{"formula": "H2O2* dissociation into OOH* + H* on the Ir(111) surface at an acac coverage of 3.1 nm⁻²", "case": "1.61 nm² cell, acac: acetylacetonate", "xc": "rev-vdW-DF2", "remark": "this method missed its lab check on clean surfaces' barriers; the layer has a lower arrangement that the search missed; the search may have missed a lower arrangement of the layer; it binds differently on the clean surface; the clean surface's cell may differ in width", "change in transition-state energy from the clean surface, with both energies relative to the gas [eV]": 0.15}
{"formula": "N2H4* → NH2NH* + H* step on ruthenium(10-15) carrying 1.2 preadsorbed 1,3-cyclohexadiene (chd) molecules per nm²", "case": "1.69 nm² cell, chd: 1,3-cyclohexadiene", "xc": "optB88-vdW//rev-vdW-DF2", "remark": "the same calculation in rev-vdW-DF2 missed its lab check on clean surfaces' barriers; the clean surface's cell may differ in width", "change in transition-state energy from the clean surface, with both energies relative to the gas [eV]": 0.46}
{"formula": "the reaction Cu(hfac)(cod)* → Cu(cyclo[CCH2CH2CHCHCH2CH2CH])(hfac)* + H* on Al-terminated θ-CuAl2(001) precovered with 3.8 CH3 per nm²", "case": "1.83 nm² cell, cod: 1,5-cyclooctadiene, hfac: hexafluoroacetylacetonate", "xc": "optB88-vdW//rev-vdW-DF2", "remark": "the same calculation in rev-vdW-DF2 missed its lab check on clean surfaces' barriers; the surface itself rearranges; the search may have missed a lower arrangement of the layer; the barrier may be too low, as DFT didn't follow the whole path; the clean surface was searched harder than the layer; the clean surface's value is doubtful; it binds differently on the clean surface", "change in transition-state energy from the clean surface, with both energies relative to the gas [eV]": -0.48}
{"formula": "reaction Ti(CH3)2Cp2* → Ti(CH3)Cp2* + CH3* on Si-terminated C54-TiSi2(111) precovered with 17.6 Ti per nm²", "case": "1.82 nm² cell", "xc": "optB88-vdW//rev-vdW-DF2", "remark": "the same calculation in rev-vdW-DF2 missed its lab check on clean surfaces' barriers; the program warned about an electronic state; a lower path, on which other bonds change too, may exist; only an estimate, as no saddle converged; it binds differently on the clean surface", "change in transition-state energy from the clean surface, with both energies relative to the gas [eV]": -1.74}
{"formula": "the reaction N(CH3)2* → CH3NCH2* + H* on Al-terminated Al3Ta(110) precovered with 8.6 O per nm²", "case": "1.4 nm² cell", "xc": "r2SCAN+rVV10//rev-vdW-DF2", "remark": "the same calculation in rev-vdW-DF2 missed its lab check on clean surfaces' barriers; the layer has a lower arrangement that the search missed; the surface itself rearranges; counts from the reactant's rearranged layer; the search may have missed a lower arrangement of the layer", "change in transition-state energy from the clean surface, with both energies relative to the gas [eV]": -0.53}
{"formula": "the reaction CH3OH* → CH3* + OH* on Mo(110) precovered with 4.5 N(CH3)2 per nm²", "case": "1.12 nm² cell", "xc": "RPBE//rev-vdW-DF2", "remark": "the layer rearranges into a higher form than its reference, and a lower one may exist; only an estimate, as no saddle converged; it binds differently on the clean surface", "change in transition-state energy from the clean surface, with both energies relative to the gas [eV]": 0.64}
{"formula": "reaction Rh(C2H4)2(Cp)* → Rh(C2H4)2* + (Cp)* on Rh(111) precovered with 1.9 (Cp) per nm²", "case": "1.57 nm² cell", "xc": "optB88-vdW//rev-vdW-DF2", "remark": "the same calculation in rev-vdW-DF2 missed its lab check on clean surfaces' barriers; the clean surface's value is doubtful; only an estimate, as no saddle converged", "change in transition-state energy from the clean surface, with both energies relative to the gas [eV]": 0.60}
{"formula": "adsorbed SiCl4 → adsorbed SiCl3 + adsorbed Cl on Co/Si-terminated CoSi(100) bearing 2.6 acac ligands per nm²", "case": "1.56 nm² cell, acac: acetylacetonate", "xc": "r2SCAN+rVV10//rev-vdW-DF2", "remark": "the same calculation in rev-vdW-DF2 missed its lab check on clean surfaces' barriers; the slab's lower magnetic state isn't used; it binds differently on the clean surface; the clean surface's cell may differ in width", "change in transition-state energy from the clean surface, with both energies relative to the gas [eV]": 1.40}
{"formula": "dissociation of one N(CH3)2 ligand from adsorbed Al(N(CH3)2)3, giving Al(N(CH3)2)2* and N(CH3)2*, on Al/Sc-terminated Al3Sc(111) at an I precoverage of 5.4 nm⁻²", "case": "2.03 nm² cell", "xc": "r2SCAN+rVV10//rev-vdW-DF2", "remark": "the same calculation in rev-vdW-DF2 missed its lab check on clean surfaces' barriers; it binds differently on the clean surface", "change in transition-state energy from the clean surface, with both energies relative to the gas [eV]": 1.82}
{"formula": "splitting of surface-bound C2H5 into adsorbed CH3CH and one hydrogen adatom on the aluminum-terminated (110) face of Al3Ti precovered with 10.7 carbon atoms per square nanometer", "case": "1.4 nm² cell", "xc": "optB88-vdW//rev-vdW-DF2", "remark": "the same calculation in rev-vdW-DF2 missed its lab check on clean surfaces' barriers; the layer has a lower arrangement that the search missed; the barrier may be too high, as the path starts above the reactants' lowest state; the surface itself rearranges; counts from the reactant's rearranged layer; the top may be too high, as its layer is in a higher form than the reactant's; may include a further rebuilding of the surface", "change in transition-state energy from the clean surface, with both energies relative to the gas [eV]": -0.28}
{"formula": "SiH2I2* → SiHI2* + H* on the Si-terminated tetragonal WSi2(112) surface with 9.6 CO/nm² preadsorbed", "case": "1.24 nm² cell", "xc": "r2SCAN+rVV10//rev-vdW-DF2", "remark": "the same calculation in rev-vdW-DF2 missed its lab check on clean surfaces' barriers; the layer has a lower arrangement that the search missed; the surface itself rearranges; counts from the reactant's rearranged layer; the search may have missed a lower arrangement of the layer; may include a further rebuilding of the surface; the layer is metastable; only an estimate, as no saddle converged; it binds differently on the clean surface; the top lies below the separated reactants or products", "change in transition-state energy from the clean surface, with both energies relative to the gas [eV]": 1.24}
{"formula": "adsorbed AlCl3 → adsorbed AlCl2 + adsorbed Cl on Al/Ni-terminated NiAl(110) bearing 1.2 iPr-dad ligands per nm²", "case": "1.64 nm² cell, iPr-dad: 1,4-diisopropyl-1,4-diazabutadiene", "xc": "RPBE//rev-vdW-DF2", "remark": "the clean surface's cell may differ in width", "change in transition-state energy from the clean surface, with both energies relative to the gas [eV]": 0.01}
{"formula": "HI* dissociation step to H* + I* on RhAl(110), Al/Rh termination, 4.9 I per nm² precoverage", "case": "1.01 nm² cell", "xc": "RPBE//rev-vdW-DF2", "remark": "a lower path, on which other bonds change too, may exist; it binds differently on the clean surface; the clean surface's value is doubtful", "change in transition-state energy from the clean surface, with both energies relative to the gas [eV]": 0.90}
{"formula": "reaction Ni(CH2CHCH2)(Cp)* → Ni(CH2CHCH2)* + (Cp)* on Ni-terminated δ-Ni2Si(100) (axes b < a < c) precovered with 1.9 CH2CHCH2 per nm²", "case": "1.05 nm² cell", "xc": "optB88-vdW//rev-vdW-DF2", "remark": "the same calculation in rev-vdW-DF2 missed its lab check on clean surfaces' barriers; the layer rearranges into a higher form than its reference, and a lower one may exist; it binds differently on the clean surface", "change in transition-state energy from the clean surface, with both energies relative to the gas [eV]": 1.04}
{"formula": "Si2H6* + F* → SiH3SiH2* + HF* step on Si-terminated Mo3Si(110) bearing a F precoverage of 14.8 atoms per nm²", "case": "1.35 nm² cell", "xc": "r2SCAN+rVV10//rev-vdW-DF2", "remark": "the same calculation in rev-vdW-DF2 missed its lab check on clean surfaces' barriers; the layer has a lower arrangement that the search missed; the barrier may be too high, as the path starts above the reactants' lowest state; the surface itself rearranges; the layer rearranges into a higher form than its reference, and a lower one may exist; may include a further rebuilding of the surface; the clean surface was searched harder than the layer; it binds differently on the clean surface", "change in transition-state energy from the clean surface, with both energies relative to the gas [eV]": 2.65}
{"formula": "splitting of surface-bound Ta(CH3)3Cl2 into adsorbed Ta(CH2)(CH3)2Cl2 and one hydrogen adatom on the silicon-terminated (10-12) face of TaSi2 precovered with 7.9 chlorine atoms per square nanometer", "case": "1.53 nm² cell", "xc": "RPBE//rev-vdW-DF2", "remark": "the surface itself rearranges; counts from the reactant's rearranged layer; the top may be too high, as its layer is in a higher form than the reactant's; may include a further rebuilding of the surface; it binds differently on the clean surface", "change in transition-state energy from the clean surface, with both energies relative to the gas [eV]": 2.02}
{"formula": "reaction Mo((CH3)3CN)2(N(CH3)2)2* → Mo(CH3C(CH2)(CH3)N)((CH3)3CN)(N(CH3)2)2* + H* on Si-terminated tetragonal MoSi2(112) precovered with 19.4 Mo per nm²", "case": "1.65 nm² cell", "xc": "optB88-vdW//rev-vdW-DF2", "remark": "the same calculation in rev-vdW-DF2 missed its lab check on clean surfaces' barriers; the clean surface was searched harder than the layer; it binds differently on the clean surface", "change in transition-state energy from the clean surface, with both energies relative to the gas [eV]": -4.17}
{"formula": "reaction SiCl* → Cl* + Si* on Si-terminated NiSi2(111) precovered with 15.6 Si per nm²", "case": "1.15 nm² cell", "xc": "optB88-vdW//rev-vdW-DF2", "remark": "the same calculation in rev-vdW-DF2 missed its lab check on clean surfaces' barriers; the barrier may be too high, as the path starts above the reactants' lowest state", "change in transition-state energy from the clean surface, with both energies relative to the gas [eV]": 0.86}
{"formula": "reaction CoCp(CO)2* → Co(CO)2* + (Cp)* on Si-terminated CoSi2(111) precovered with 8.1 H per nm²", "case": "1.49 nm² cell", "xc": "r2SCAN+rVV10//rev-vdW-DF2", "remark": "the same calculation in rev-vdW-DF2 missed its lab check on clean surfaces' barriers; the layer has a lower arrangement that the search missed; DFT didn't follow the whole path; it binds differently on the clean surface; the clean surface's value is doubtful", "change in transition-state energy from the clean surface, with both energies relative to the gas [eV]": 0.34}
{"formula": "CHCCHCC* → CCCHCC* + H* on O-precovered Al/Co-terminated CoAl(110) (4.4 O/nm²)", "case": "0.91 nm² cell", "xc": "optB88-vdW//rev-vdW-DF2", "remark": "the same calculation in rev-vdW-DF2 missed its lab check on clean surfaces' barriers; counts from the reactant's rearranged layer", "change in transition-state energy from the clean surface, with both energies relative to the gas [eV]": 0.14}
{"formula": "reaction Ru(acac)3* → Ru(CH3C(O)CC(CH3)O)(acac)2* + H* on Al-terminated RuAl(100) precovered with 22.3 Ru per nm²", "case": "1.61 nm² cell, acac: acetylacetonate", "xc": "RPBE//rev-vdW-DF2", "remark": "the search may have missed a lower arrangement of the layer; it binds differently on the clean surface", "change in transition-state energy from the clean surface, with both energies relative to the gas [eV]": -4.08}
{"formula": "reaction H2* → 2 H* on Ru/Si-terminated CsCl-type RuSi(110) precovered with 6.2 P per nm²", "case": "0.97 nm² cell", "xc": "RPBE//rev-vdW-DF2", "remark": "it binds differently on the clean surface", "change in transition-state energy from the clean surface, with both energies relative to the gas [eV]": 0.89}
{"formula": "the reaction CO* → C* + O* on Si-terminated NbSi2(10-12) precovered with 11.7 O per nm²", "case": "1.53 nm² cell", "xc": "RPBE//rev-vdW-DF2", "remark": "the layer has a lower arrangement that the search missed; the surface itself rearranges; may include a further rebuilding of the surface", "change in transition-state energy from the clean surface, with both energies relative to the gas [eV]": -0.59}